Calculated properties

compound & system & functional & remark & IR intensity per cell with the field normal to the surface [km/mol] \\
\hline
α-cristobalite SiO2(101) with 4.9 single silanols per nm² & band of the rock of CH3 bonded to Si (mixed with the antisymmetric Si-C stretch of CH3 bonded to Si; the 3rd highest in wavenumber of 3 such; 2 modes per cell) at the reacting site before the step O-SiMe3* + SiCl4 → O-SiCl3* + SiMe3Cl (earlier: SiMe3(NMe2) binds at O-H and loses NMe2 as HNMe2), 1.6 nm² cell & rev-vdW-DF2 & not checked against measurements; less sure, as it couples to atoms that were held & 0.4 \\